DFT results

r2SCAN+rVV10//rev-vdW-DF2 run on CH2OH* on the Mo/N-terminated β-Mo2N(001) surface (remark: the same calculation in rev-vdW-DF2 missed its lab check; the program warned about an electronic state) finished: formation energy (against CH4(g), H2O(g) and H2(g)) = 0.46 eV